Relaxed structures from a DFT study of these cases:
- a large monolayer island on the (0001) surface of Co (P63/mmc); unreconstructed
- the close-packed steps (A and B in turn) on the (0001) surface of Co (P63/mmc); unreconstructed, one layer high
- the open step along [1-100] on the (0001) surface of Co (P63/mmc); unreconstructed, one layer high

They can include metastable forms, forms that only their symmetry keeps from distorting, and reference structures, such as a clean host or a free molecule. Many lattices were held, and may come from another functional.

A slab (90 Co atoms, net moment 145 μB), relaxed in PBEsol:
90
Lattice="2.4539 0 0 0 21.6173 0 0 0 29.3" pbc="T T F"
Co 1.227 2.373 6.129
Co 1.227 13.883 6.257
Co 0 4.428 6.485
Co 0 15.935 6.594
Co 1.227 6.502 6.844
Co 1.227 18.008 6.966
Co 0 8.584 7.22
Co 0 20.091 7.345
Co 1.227 0.551 7.643
Co 1.227 10.679 7.586
Co 0 12.751 7.927
Co 0 2.663 8.109
Co 1.227 14.866 8.351
Co 1.227 4.76 8.495
Co 0 16.968 8.735
Co 0 6.847 8.864
Co 1.227 19.055 9.117
Co 1.227 8.933 9.237
Co 0 21.148 9.488
Co 0 11.014 9.62
Co 1.227 1.59 9.909
Co 1.227 13.108 10.031
Co 0 3.686 10.326
Co 0 15.197 10.442
Co 1.227 5.778 10.715
Co 1.227 17.287 10.833
Co 0 7.871 11.092
Co 0 19.377 11.21
Co 1.227 9.956 11.473
Co 1.227 21.46 11.59
Co 0 12.041 11.846
Co 0 1.937 11.989
Co 1.227 14.136 12.241
Co 1.227 4.028 12.388
Co 0 16.228 12.634
Co 0 6.12 12.772
Co 1.227 18.32 13.019
Co 1.227 8.209 13.163
Co 0 20.411 13.41
Co 0 10.295 13.546
Co 1.227 0.879 13.803
Co 1.227 12.38 13.924
Co 0 2.966 14.205
Co 0 14.47 14.322
Co 1.227 5.057 14.59
Co 1.227 16.56 14.71
Co 0 7.147 14.978
Co 0 18.651 15.095
Co 1.227 9.238 15.376
Co 1.227 20.738 15.497
Co 0 11.323 15.754
Co 0 1.207 15.89
Co 1.227 13.409 16.137
Co 1.227 3.298 16.281
Co 0 15.497 16.528
Co 0 5.389 16.666
Co 1.227 17.59 16.912
Co 1.227 7.481 17.059
Co 0 19.68 17.311
Co 0 9.576 17.454
Co 1.227 0.158 17.71
Co 1.227 11.661 17.827
Co 0 2.24 18.09
Co 0 13.746 18.208
Co 1.227 4.33 18.467
Co 1.227 15.839 18.585
Co 0 6.42 18.858
Co 0 17.932 18.974
Co 1.227 8.51 19.269
Co 1.227 20.027 19.391
Co 0 10.603 19.68
Co 0 0.469 19.812
Co 1.227 12.685 20.063
Co 1.227 2.563 20.183
Co 0 14.77 20.436
Co 0 4.649 20.565
Co 1.227 16.857 20.805
Co 1.227 6.751 20.949
Co 0 18.954 21.191
Co 0 8.866 21.373
Co 1.227 10.939 21.714
Co 1.227 21.066 21.657
Co 0 1.526 21.955
Co 0 13.034 22.08
Co 1.227 3.61 22.334
Co 1.227 15.115 22.456
Co 0 5.683 22.706
Co 0 17.189 22.815
Co 1.227 7.734 23.043
Co 1.227 19.244 23.171

A slab (66 Co atoms, net moment 107.1 μB), relaxed in PBEsol:
66
Lattice="2.4539 0 0 0 21.6173 0 0 0 24.6" pbc="T T F"
Co 1.227 14.895 6.102
Co 1.227 4.796 6.251
Co 0 16.956 6.454
Co 0 6.848 6.576
Co 1.227 19.035 6.816
Co 1.227 8.918 6.956
Co 0 21.121 7.201
Co 0 11.005 7.334
Co 1.227 1.593 7.583
Co 1.227 13.084 7.627
Co 0 3.662 7.916
Co 0 15.198 8.077
Co 1.227 5.786 8.345
Co 1.227 17.291 8.465
Co 0 7.88 8.724
Co 0 19.378 8.834
Co 1.227 9.969 9.103
Co 1.227 21.462 9.222
Co 0 12.06 9.474
Co 0 1.934 9.618
Co 1.227 14.124 9.877
Co 1.227 4.025 10.02
Co 0 16.218 10.297
Co 0 6.115 10.441
Co 1.227 18.312 10.689
Co 1.227 8.202 10.832
Co 0 20.398 11.074
Co 0 10.289 11.206
Co 1.227 0.869 11.463
Co 1.227 12.371 11.576
Co 0 2.962 11.847
Co 0 14.468 11.965
Co 1.227 5.052 12.237
Co 1.227 16.566 12.363
Co 0 7.15 12.635
Co 0 18.655 12.753
Co 1.227 9.247 13.024
Co 1.227 20.749 13.137
Co 0 11.328 13.394
Co 0 1.22 13.526
Co 1.227 13.415 13.768
Co 1.227 3.305 13.911
Co 0 15.503 14.159
Co 0 5.399 14.303
Co 1.227 17.592 14.58
Co 1.227 7.493 14.723
Co 0 19.683 14.982
Co 0 9.557 15.126
Co 1.227 0.156 15.378
Co 1.227 11.649 15.497
Co 0 2.239 15.766
Co 0 13.738 15.876
Co 1.227 4.326 16.135
Co 1.227 15.832 16.255
Co 0 6.42 16.523
Co 0 17.956 16.684
Co 1.227 8.533 16.973
Co 1.227 20.024 17.017
Co 0 10.612 17.266
Co 0 0.496 17.399
Co 1.227 12.699 17.644
Co 1.227 2.583 17.784
Co 0 14.769 18.024
Co 0 4.661 18.146
Co 1.227 16.822 18.349
Co 1.227 6.722 18.498
